1. K2TeO3 (Cc): GGA-PBEsol formation energy -1.50 eV per atom